Simulation summary

Q: What does rSCAN give for CoFe<sub>2</sub>NiPt<sub>3</sub>Rh [Pmm2] (superlattice with a 1 + 1 repeat)?
A: The magnetic moment is 1.37 μB per atom.

Q: What does PBE+D3(BJ) give for VGeSe4 [P-3m1] (2 + 2 superlattice)?
A: The formation energy is -0.40 eV per atom.

Task: estimate the PBE+D3(BJ) result for an isolated sheet of ordered In<sub>0.5</sub>Ga<sub>0.5</sub>S (2L, θ = 180°, S atop Ga) (remark: doubtful).
Answer: electron affinity 4.29 eV

Task: estimate the MACE-MPA-0+D3(BJ) (machine-learned potential) result for CdMg<sub>2</sub>S<sub>2</sub>Se<sub>2</sub>Zn [C2/m] (superlattice with a 2 + 2 repeat).
Answer: volume 19.0 Å³ per atom

Q: What does SCAN give for HgSSeZn [P3m1] (remark: doubtful: it includes the strain energy of another functional's geometry)?
A: The formation energy is -0.48 eV per atom.

Q: What does rVV10 give for Ge4S2TeSe [Pm] (2 + 2 superlattice)?
A: The volume is 25.1 Å³ per atom.

Task: estimate the r2SCAN result for MnFeNi<sub>2</sub> intermetallic [I4/mmm].
Answer: magnetic moment 2.06 μB per atom

Experimentally, S2W (R3m) has an optical gap of 2.07 eV (3R).
Task: estimate the HSE06@PBE result for 3R-S<sub>2</sub>W [R3m].
Answer: computed band gap 1.35 eV